First-principles data

Crystal	System	Method	Remark	Bader charge of the attacked As [e]	Bader charge of the leaving Se [e]	Bader charge of the molecule's O [e]	Bader charge of the transferred H [e]
amorphous As2Se3	reaction As-Se + H2O → As-OH + H-Se of one molecule with one As-Se bond, at one 2.4 Å bond picked for a low transition state and for a low product, with the attacked As bonded to 3 Se, and the leaving Se to 2 As at an angle of 86° to the bond, with the molecule beside it, before it reacts	r2SCAN+rVV10	a learned potential made the glass	0.83	-0.46	-1.24	0.62